Simulation summary

r2SCAN+rVV10//rev-vdW-DF2 gives the reaction Co(tmeda)Cl* + Al(C2H5)3Cl* → Co(tmeda)(C2H5)Cl* + Al(C2H5)2Cl* on Al/Co-terminated CoAl(110) (tmeda: tetramethylethylenediamine) (remark: the same calculation in rev-vdW-DF2 missed its lab check; the energy of spin polarization is rev-vdW-DF2's; the program warned about an electronic state; may be too high, as its change with spin is borrowed; only an estimate, as no saddle converged; the slab's lower magnetic state isn't used) a ΔE‡ from the separately adsorbed reactants of 2.39 eV. PBE0-D3(BJ) on r2SCAN+rVV10 geometries predicts that the reaction Si-O + H2O → Si-OH + H-O of one molecule with one Si-O bond in a-TiSi<sub>2</sub>O<sub>6</sub> (minimum from a search over such bonds) (remark: barely checked against measurements; a learned potential made the glass; probably about 0.2 eV too low, to judge by coupled cluster on molecules; the search is unsure in glasses with a metal; the attacked bond doesn't fully break) has a saddle-point energy (isolated molecule + pristine glass taken as zero) of -0.02 eV. r²SCAN predicts that the rhodium silicide RhSi (P2<sub>1</sub>3, cubic) (B20 structure, tensile strain along [111] with all other stress components zero) has a minimum phonon frequency over q-points commensurate with a small supercell at a tensile strain of 12.5% (excluding acoustic modes at Γ, imaginary given as negative) of 1.68 THz. PBEsol ΔSCF on r2SCAN+rVV10 geometries predicts that an Al atom (bonded to 3 Cl, and to O of the surface) of intact adsorbed AlCl3 on amorphous SiO<sub>2</sub> with 4.1 F atoms/nm² (adsorbate coverage of 0.69 per nm²) (remark: its lab check passed, but had no case like this; one small patch, and a learned potential made the glass; the surface is metastable, as it has a lower form; its calibration, in a metal, may not carry over) has an Al 2p3/2 binding energy (referenced to the vacuum level of the adsorbate-free surface, calibrated to one measured line) of 80.73 eV. ωB97X-D3(BJ) gives the gas-phase abstraction Mo((CH3)3CN)2Cl2 + OH → Mo(CH3C(CH2)(CH3)N)((CH3)3CN)Cl2 + H2O (remark: a species has a lower, rearranged form) a change in entropy from reactants to products at 298 K and 1 bar of 18.9 J/(mol K) and a zero-point energy correction to the reaction enthalpy of -5.4 kJ/mol. HSE06 gives Ge on C's site next to N on C's site in C (Fd-3m) (charge 0, spin 1/2, about Cs symmetry, nucleus: N with 2 C at 1.43 Å and 1 Ge at 1.73 Å, part of the defect, 2.02 Å from the atom with the most spin) a nitrogen-14 hyperfine interaction tensor eigenvalue closest to zero of 99.4 MHz, a ¹⁴N A-tensor eigenvalue of intermediate magnitude of 99.9 MHz, a largest-magnitude principal value of the ¹⁴N hyperfine tensor of 130 MHz and a core spin-polarisation contribution to the ¹⁴N Fermi contact term of -8.49 MHz. r2SCAN on HSE06 geometries gives F on O's site next to a vacancy of O in ZrSiO4 (I41/amd) (charge -2, spin 1/2, about Cs symmetry, nucleus: Si with 2 O at 1.73 Å and 1 Zr at 2.52 Å, 2.52 Å from the atom with the most spin) (remark: the isotropic part lacks core polarization) a Si-29 contact hyperfine constant of 84.1 MHz and a b(²⁹Si) (A∥ = a + 2b) of -15.2 MHz. r2SCAN+rVV10 on rev-vdW-DF2 geometries predicts that an ordered monolayer of the amine C6H7N (R-NH2 → RNH2*, R = phenyl) on bare Pt(111) (4.28 molecules per nm², 2 per cell) (remark: this kind of calculation missed its lab check; such changes were mostly too negative; not every molecule is bonded to the surface) has a change in work function after coating (Δφ) of -2.04 eV. optB88-vdW//rev-vdW-DF2 predicts that SiH<sub>3</sub>Cl* → SiH<sub>2</sub>Cl* + H* on Ni/Si-terminated NiSi(111) with 1.9 acac per nm² (1.54 nm² cell, acac: acetylacetonate) (remark: the same calculation in rev-vdW-DF2 missed its lab check on clean surfaces' barriers; getting through the layer probably has a higher barrier; the clean surface's cell may differ in width; the clean surface's value is doubtful; it binds differently on the clean surface) has a transition-state energy relative to that on the clean surface, both referenced to the gas phase of -0.13 eV. LAK ΔSCF on r2SCAN geometries predicts that an O atom (neighbours Ga at 1.88 Å (which has 4 O), Ga at 1.91 Å (5 O), Ga at 2.07 Å (5 O)) in amorphous In-Ga oxide (In:Ga = 1:5) (defect-free, quenched sample 3) (remark: not checked against measurements; a learned potential made the glass) has an O 1s core-level binding energy shift relative to the O average in the defect-free film of -0.09 eV. HSE06 gives Hg<sub>Mg</sub> in magnesium oxide MgO (charge -1, spin 1/2, about Oh symmetry, nucleus: O with 5 Mg at 1.93 to 2.12 Å and 1 Hg at 2.36 Å, 2.36 Å from the atom with the most spin, mean of 6 alike) a ¹⁷O HFC principal value A<sub>ii</sub> (lowest in magnitude) of -97.9 MHz, an intermediate-magnitude principal value of the ¹⁷O hyperfine tensor of -97.9 MHz, a principal component of A(¹⁷O) with the largest absolute value of -135 MHz and a core correction A<sub>1c</sub> to the ¹⁷O Fermi-contact hyperfine coupling of 8.26 MHz. HSE06 gives O_i point defect near the SiO<sub>2</sub>-on-Si<sub>3</sub>N<sub>4</sub> interface (in a-SiO<sub>2</sub>, 5.8 Å from interface 1, nearest neighbours 1 O + 1 Si (q = 0) and 2 Si (q = -2)) (remark: one site in one model; one charge is only metastable; the defect moves or rebonds away from this site; its depth differs with its charge; this method missed its lab check; includes rebonding) a ΔQ between the relaxed geometries of charge states -1 and -2 of 12.3 amu^½ Å. rev-vdW-DF2 gives SiI<sub>4</sub>(ads) → SiI<sub>3</sub>(ads) + I(ads) on Si-terminated Mo<sub>5</sub>Si<sub>3</sub>(110) (remark: this method missed its lab check; the barrier may be too low, as DFT didn't follow the whole path; it probably has a faster way to split) an activation barrier relative to the adsorbed reactant of 0.27 eV and an apparent activation energy relative to the gas-phase reactant of -2.45 eV. r2SCAN+rVV10 predicts that N<sub>2</sub>O on the fluorinated (111) surface of bixbyite Y<sub>2</sub>O<sub>3</sub> carrying 3.1 bridging F atoms per nm² (molecularly adsorbed at 0.52 per nm²) has a shortest O-Y bond length between adsorbate and surface of 2.63 Å, a largest N-O bond length change, adsorbed minus free molecule of 0.010 Å and a largest adsorption-induced change in N-N bond length of -0.007 Å. r²SCAN predicts that an O atom (bonded to 2 Ga and 1 Zn; 2.94 Å from the defect) at interstitial H (charge -1; as H on metal; nearest metals Ga at 1.5 Å, Ga at 3.3 Å, Zn at 3.3 Å, Ga at 3.3 Å and Ga at 3.4 Å) in amorphous Ga-Zn oxide (Ga:Zn = 2:1) (remark: not checked against measurements; a learned potential made the glass; usually not the lowest form at this charge; includes a lasting rearrangement of the glass; without the cell's charged background, about 0.2 eV higher per unit of positive charge; with the core hole its sign may differ) has an initial-state contribution to the O 1s binding energy shift from the average over O atoms in the defect-free film of -0.30 eV and an O 1s BE shift (initial state only, same atom, defective minus pristine) of 0.02 eV. r2SCAN with semicore states predicts that an In atom (bonded to 5 O at 2.09 to 2.17 Å) in amorphous In-Ga oxide (In:Ga = 2:1) (defect-free, quenched sample 5) (remark: such values missed their lab check, which had only other elements; a learned potential made the glass) has a ¹¹⁵In nuclear quadrupole coupling constant (C_Q) of -171 MHz. harmonic transition-state theory on rev-vdW-DF2 predicts that the loss of one H atom from adsorbed CH<sub>3</sub>CH<sub>2</sub>I to the Mo(110) surface, leaving CH<sub>3</sub>CHI* and H*, at an iodine precoverage of 5.3 atoms per nm² (surface cell area 1.12 nm²) (remark: this method missed its lab check on clean surfaces' barriers; the barrier may be too high, as the path starts above the reactants' lowest state; the layer rearranges into a higher form than its reference, and a lower one may exist) has a base-10 logarithm of the forward reaction rate constant in s⁻¹ at 200 °C of 1.3, a base-10 logarithm of the forward reaction rate constant in s⁻¹ at 300 °C of 3.2, a base-10 logarithm of the forward reaction rate constant in s⁻¹ at 400 °C of 4.6 and a log10 of the reactive sticking probability at 300 °C, assuming no blocking by the layer of -6.8. transition-state theory with Eckart tunneling on ωB97M-V//ωB97X-D3(BJ) gives the gas-phase protonolysis VOCl<sub>3</sub> + (CH<sub>3</sub>)<sub>3</sub>CNH<sub>2</sub> → VO((CH<sub>3</sub>)<sub>3</sub>CNH)Cl<sub>2</sub> + HCl (remark: this method missed its lab check on rates) a log10 of the per-collision reaction probability at 100 °C in the high-pressure limit of -12.1, a log10 of the per-collision reaction probability at 200 °C in the high-pressure limit of -10.9, a log10 of the per-collision reaction probability at 300 °C in the high-pressure limit of -10.0 and a log10 of the per-collision reaction probability at 400 °C in the high-pressure limit of -9.4. r²SCAN predicts that InGaZnO4 (R3m) with I on 1.56% of the O sites (7.7×10²⁰ cm⁻³) (crystal with Ga and Zn in separate layers, periodic array of neutral dopants, site beside 1 Ga and 3 Zn, at the undoped r2SCAN lattice, no spin-orbit coupling) (remark: not checked against measurements) has a calculated E<sub>C</sub> − E<sub>V</sub> of the undoped host of 1.746 eV. r2SCAN ΔSCF on r2SCAN+rVV10 geometries gives a surface Ge atom (bonded to Cl and Si, and to F and N of the adsorbate; 1.2 Å below the adsorbate-free surface's top heavy atom) beside reacted NF3 (split into FN (on Ge and Si), F (on Si) and F (on Ge)) on Cl-terminated Si<sub>0.5</sub>Ge<sub>0.5</sub>(100)-(2×1) (one Cl per dimer atom) (adsorbate coverage of 0.82 per nm²) (remark: one random arrangement of the alloy; a 3p hole stands in for the 3d one; other products may be lower) a Ge 3d5/2 binding energy (referenced to the vacuum level of the adsorbate-free surface, calibrated to one measured line) of 36.75 eV, a Ge 3d5/2 relative binding energy (substrate line set to zero) of 1.76 eV, a Ge 3d5/2 core-level shift excluding final-state screening, relative to the same line of the substrate of 1.02 eV and a Ge 3d5/2 final-state shift vs. the substrate line of 0.74 eV. PBEsol (partly with r2SCAN force constants) + T-matrix and Boltzmann transport predicts that Pt<sub>i</sub> in zinc blende SiC (q = +2, defect density 1×10²⁰ cm⁻³, without phonon-carrier scattering) (remark: the same calculation in r2SCAN missed its lab check on dopants that give free carriers; the defect's scattering is probably a little low; may not be converged in the phonon mesh; from a small supercell, whose images affect the defect strongly) has a relative lowering of the 300 K lattice thermal conductivity of 75 % and an increase in thermal resistivity at 300 K of 6.3 m K/kW. PBEsol predicts that the band of the Si-H stretch of SiH bonded to three Si (one mode per cell) at the reacting site before the step Si-H* + SiPh(OMe)3 → Si-SiPh(OMe)2* + MeOH on hydrogen-terminated silicon (100)-(2×1) with one hydrogen atom at each end of every dimer (cell area 1.2 nm²) (remark: not checked against measurements) has an IR intensity per cell with the field normal to the surface of 14 km/mol. r2SCAN on HSE06 geometries gives Ru<sub>i</sub> in alpha-Al<sub>2</sub>O<sub>3</sub> (charge +1, spin 1/2, about Ci symmetry, nucleus: O with 4 Al at 1.89 to 2.13 Å and 1 Ru at 2.08 Å, 2.08 Å from the atom with the most spin, mean of 4 alike) (remark: the sign means little, as η is near 1) a ¹⁷O C<sub>Q</sub> of 2.15 MHz. rev-vdW-DF2 gives the band of the Zr-O stretch of O bonded to two Hf and Zr (mixed with the skeletal bend at Hf bonded to Cl and six O; one mode per cell) at the reacting site after the step O-H* + ZrCl4 → O-ZrCl3* + HCl on hydroxylated monoclinic HfO<sub>2</sub>(-111) with terminal and bridging OH densities of 2.3 and 2.3 nm⁻² respectively (cell area 1.3 nm²) (remark: such values missed their lab check in r2SCAN+rVV10; the product may have lower forms) a harmonic frequency of 635 1/cm.